First-principles data

Th$_2$Co$_3$Ga (space group P6$_3$/mmc, hexagonal); r2SCAN; density: 11.57 g/cc; E$_{compound}$ − E$_{competing}$ phases: 137 meV atom⁻¹; cohesive energy per atom: 4.97 eV/atom; Fermi-level density of states: 0.77 per eV per atom
HfTa3Ir4Ge4 (space group P-43m), no spin; r2SCAN; density: 13.59 g/cc; cohesive energy per atom: 6.89 eV/atom; Fermi-level density of states: 0.678 per eV per atom